formula	symmetry	system	theory	result
Cu2GaAlO4	C2/m	-	r2SCAN meta-GGA	formation energy per atom -1.89 eV per atom
tetragonal ZnNiO$_2$	P4/mmm	temperature: 300, grain: 20	Boltzmann equation in r2SCAN+U	mean phonon Γ/ω at 300 K (r2SCAN+U BTE) 3.20 %; κ$_C$/(κ$_P$ + κ$_C$) at T = 300 K (r2SCAN+U phonon BTE) 1.83 %
VOs3B8	P63/mmc	-	r2SCAN meta-GGA	formation energy per atom -0.39 eV per atom
chalcopyrite ZnGeAs2	I-42d	-	DD-RSH-CAM with spin-orbit coupling	computed difference between the lowest direct and fundamental band gaps (E$_{dir}$ − E$_g$) in DD-RSH-CAM 0.00 eV
LiNb6Ir	Pm-3	(110) surface	r2SCAN meta-GGA	surface energy per unit area 2.44 J/m^2
tetragonal Li$_{16}$Cu$_{32}$GaGe$_3$Si$_{12}$	I4mm	-	r2SCAN meta-GGA	mass density 6.07 g/cc; formation energy ΔE$_{cp}$ relative to the most competing phases 54 meV atom⁻¹; atomization energy per atom 3.62 eV per atom; N(E$_F$) 0.21 per eV per atom
orthorhombic GeSe (germanium monoselenide)	Pnma	spin-paired calculation	optB86b-vdW	V/N 24.1 A^3/atom
orthorhombic CsBaP	Pbcn	temperature: 300	Boltzmann equation in PET-MAD, on a structure that the potential relaxed and DFT didn't	wave-like tunneling fraction of κ$_L$ at 300 K from the Boltzmann transport equation with a machine learning potential 21.77 %; 4ph share of the total scattering rate of heat-carrying phonons at 300 K (phonon BTE with an ML potential) 13.9 %; phonon MFP at 50% of cumulative κ$_L$ at 300 K from the Boltzmann transport equation with an MLIP 8.5 nm; κ$_L$ along a at 300 K (MLIP, BTE) 0.49 W/(m K); κ$_{ph}$,b (300 K, MLIP + BTE) 0.58 W/(m K); κ$_L$ along c at 300 K (MLIP-BTE) 0.75 W/(m K)
rhombohedral KYHf$_2$N$_4$	R$\bar{3}$m	-	HSE06 hybrid DFT	computed smallest direct gap 3.04 eV
cubic ordered ZnSe$_{0.75}$S$_{0.25}$	P$\bar{4}$3m	-	r2SCAN+rVV10	incompressibility 71 GPa
orthorhombic KNiF$_5$	P2$_1$2$_1$2$_1$	-	r2SCAN meta-GGA	computed electronic band gap 1.54 eV
monoclinic Zn$_2$MnF$_6$	C2/m	-	r2SCANh	V/N 12.5 A^3/atom
ErWB4	Cmmm	(010) surface	r2SCAN meta-GGA	surface energy per unit area 2.56 J/m^2
monoclinic Ag$_2$AuSn$_5$P$_6$	Cm	-	HSE06 hybrid DFT	computed electronic band gap 0.94 eV
trigonal NaYZn$_2$Te$_4$	P$\bar{3}$m1	-	r2SCAN+rVV10	formation energy per atom -1.00 eV per atom
SrCuB3As	I4/mmm	(114) surface	r2SCAN meta-GGA	WF 3.92 eV